Calculated properties

Compound, Symmetry, Case, measured, Theory, Result
AlBiPAs, "P3m1, trigonal", fixed InAlPAs cell, -, PBEsol, average nearest-neighbour interatomic distance 2.393 Å; mean Bi-site bond distance (CN = 4) 2.662 Å
CSi5N8, "I-4, tetragonal", -, -, GFN1-xTB (tight binding), electron effective mass 1.00 m_0
CrGaS2Br2, -, sheet, -, PBEsol, unit cell dimension a 3.518 Å; cell parameter along the b axis 4.774 Å; average nearest-neighbour interatomic distance 2.435 Å; distance between the outermost atomic planes 5.661 Å
HoAuSn, F-43m, -, -, WC, computed band gap 0.00 eV
silver cadmium nitride AgCdN, "P-6m2, hexagonal", -, -, SevenNet-l3i5 (machine-learned potential), formation energy 0.55 eV per atom
zincblende CuBr, -, -, "band gap = 2.94 eV (cubic, 293 K)", PBE, computed band gap 0.41 eV
intermetallic Li2Pt7Pd7, "Cm, monoclinic", +1.6% biaxial strain parallel to (010), -, PBE, unit cell dimension a 9.750 Å; cell parameter along the b axis 5.457 Å; c 9.742 Å; theoretical density 14.42 g/cm^3; average nearest-neighbour interatomic distance 2.725 Å; minimum first-shell distance around Li 2.728 Å
Ge5Si6, "C2/c, monoclinic", at 6 gigapascals, -, PBEsol, electronic DOS in a window of about ±0.4 eV centered on the Fermi energy 0.391 states/eV per atom